crystal	space group	case	theory	remark	result
I₂O₆RbTl	Pm	-	GGA-PBEsol	-	formation energy -0.8 eV/atom
CdSe₃TeZn₃	Pmm2	+2.4% uniaxial strain along [010]	HSE	without LO-TO splitting	highest zone-center phonon 217 cm-1
F₆MgRa₂	I4/mmm	-	GGA-PBEsol	without LO-TO splitting	highest zone-center phonon 535 cm-1
Cr3N2	R-3m	-	r²SCAN	-	density 7.006 g/cm³; mean distance to the nearest neighbour 1.968 Å; lattice constant a 2.651 Å; lattice constant c 21.49 Å; mean distance from the Cr site to its first shell of neighbours 1.989 Å
Ge₂HfNi₂Pd	P4mm	-	GGA-PBEsol	without LO-TO splitting	highest zone-center phonon 274 cm-1
GaSb	Fm3̄m	-	LDA	-	density of states within about 0.2 eV of the Fermi level 0.543 states/eV per atom; mean Fermi velocity 11.84 10⁵ m/s; energy relative to the zinc blende structure 157.0 meV/atom
AsSiTe₂Zr₂	P4̄m2	+2.25% biaxial strain in the (001) plane, other dimensions held	r2SCAN+rVV10	-	density of states within about 0.2 eV of the Fermi level 0.223 states/eV per atom; energy relative to the unstrained cell 14.12 meV/atom; mean in-plane stress, positive in tension 4.153 GPa
Pb₂SSe₂Sn	P3̄m1	-	HSE	-	theoretical band gap 0.4 eV